At the PET-OMAD-S (machine-learned potential) level, Ge2TiSiN4 in I-4 shows a V/N of 12.9 Å^3/atom.